First-principles data

InGaAl2Sb4 in P-4m2 / PBE / calculated direct band gap 0.287 eV